With r²SCAN on r²SCAN+rVV10 geometries, we obtain for a surface O atom (bonded to 2 H and Zn; donating an H bond to O, donating an H bond to S; 0.6 Å above the adsorbate-free surface's top heavy atom) beside reacted EtSH (split into C2H5S (on Zn) and H (on O)) on hydroxylated wz-ZnO(0001) (5.6 μ-OH nm⁻²) (coverage 0.92 per nm²) (remark: the slab has an unscreened polarization field; other products may be lower) a Bader charge of O (ground state) of -1.34 e and a Bader charge of O (with the core hole, counting its charge) of -0.87 e.

Calculations on SiF4 on Mo(111) with optB88-vdW//rev-vdW-DF2 (remark: the same calculation in rev-vdW-DF2 missed its lab check on binding energies) yield a harmonic free energy of adsorption at 10 Pa (200 °C) of 0.68 eV, a harmonic free energy of adsorption at 10 Pa (300 °C) of 0.89 eV and a harmonic free energy of adsorption at 10 Pa (400 °C) of 1.09 eV.

Calculations on butanethiol adsorbed on Co(0001) with 1 ML of H in fcc hollow sites (0.84 nm² cell) with transition-state theory on optB88-vdW//r²SCAN+rVV10 (remark: not checked against measurements) yield a Arrhenius activation energy of molecular desorption (250 °C) of 0.58 eV, a log10 of the rate constant of molecular desorption in s⁻¹ (150 °C) of 9.7, a log10 of the rate constant of molecular desorption in s⁻¹ (250 °C) of 11.1, a log10 of the rate constant of molecular desorption in s⁻¹ (350 °C) of 11.9 and a log10 of the rate constant of molecular desorption in s⁻¹ (450 °C) of 12.6.

Calculations on the nickel–gold neutral-atom pair in isolation (lowest electronic state found, positive if the Au end is positive) with scalar-relativistic r²SCAN yield a dipole moment (0.8 Å apart) of 2.43 D, a dipole moment (0.9 Å apart) of 2.69 D, a dipole moment (1 Å apart) of 2.77 D, a dipole moment (1.1 Å apart) of 2.34 D, a dipole moment (1.2 Å apart) of 1.57 D and a dipole moment (1.3 Å apart) of 0.72 D.

Calculations on N on O's site in amorphous InGaZnO4 of low density (5.24 g/cm³) (at an O site originally bonded to Ga at 1.82 Å, Ga at 1.89 Å, Zn at 2.03 Å) with DFT-HSE06 (remark: a learned potential made the glass; not checked against measurements, and a related check on crystals missed; the RPA puts such levels lower in energy; one site in one model) yield a transition level below conduction band (+1/-1) of 1.16 eV.

With PBEsol ΔSCF on HSE06 geometries, we obtain for a Si atom (bonded to 1 O at 1.68 Å and 3 Si at 2.30 to 2.33 Å; 3.9 Å from the defect's centre; 1.1 Å into the Si from the interface) at a Si vacancy (charge -1; spin moment 1 μB; 1.0 Å into the Si from the interface) in a stack of SiO2/Si(110) (remark: atoms' shifts narrowly missed their lab check; one small model of the interface; the mean of any spin-split line; the frozen core made Si's shifts 12% too large in test molecules) a core-level Si 2p binding-energy shift (relative to the same atom without the defect) of -0.45 eV.

With r²SCAN+rVV10, we obtain for a bilayer of α-In2Se3-type In2S3 (fourfold side down) sliding from AbBcA BaAcB to AbBcA CbBaC stacking (sites lettered from the bottom, anions in capitals) (remark: not checked against measurements; rough, as the gap is nearly or fully closed; a layer's own planes slip at some shifts, so it may keep its form only by symmetry; a change to the β form may be easier than sliding) a sliding barrier (out of AbBcA BaAcB stacking) of 21.12 meV per unit cell, a sliding barrier per area (out of AbBcA BaAcB stacking) of 1.630 meV/Å² and a sliding barrier (out of AbBcA CbBaC stacking) of 20.33 meV per unit cell.

With rev-vdW-DF2, we obtain for the reaction Ru(CH2CHCH2)2(cod)(g) + 3 CH3CH2OH(g) → Ru(s) + 14/3 CH3CHCH2(g) + 3 CH3CHO(g) (cod: 1,5-cyclooctadiene) (remark: this method missed its lab check, putting depositions too far uphill) an electronic reaction energy of 1.26 eV, a reaction free energy with each gas at 1 bar (200 °C) of -2.97 eV, a reaction free energy with each gas at 1 bar (300 °C) of -3.75 eV and a reaction free energy with each gas at 1 bar (400 °C) of -4.52 eV.